monoclinic Ga$_{2}$O$_{3}$, N$_{\mathrm{O}}$-Mg$_{\mathrm{Ga}}$ pair, charge +3, spin 1/2, on the O site with 3 Ga at a mean 1.91 Å and the Ga site with 6 O at a mean 2.00 Å, about C1 symmetry, nucleus: Mg with 5 O at 1.93 to 2.17 Å, part of the defect, 2.62 Å from the atom with the most spin
functional: HSE06
remark: the isotropic part lacks core polarization
principal ²⁵Mg hyperfine value (smallest in size): 0.30 MHz
principal ²⁵Mg hyperfine value (middle in size): 0.57 MHz
principal ²⁵Mg hyperfine value (largest in size): 0.93 MHz

rocksalt MgO, V$_{\mathrm{Mg}}$-N$_{\mathrm{O}}$ pair, charge +1, spin 1, about Cs symmetry, nucleus: Mg with 5 O at 1.94 to 2.16 Å and 1 N at 2.17 Å, 2.17 Å from the atom with the most spin
functional: HSE06
remark: the isotropic part lacks core polarization
principal ²⁵Mg hyperfine value (smallest in size): 0.05 MHz
principal ²⁵Mg hyperfine value (middle in size): 1.47 MHz
principal ²⁵Mg hyperfine value (largest in size): 1.74 MHz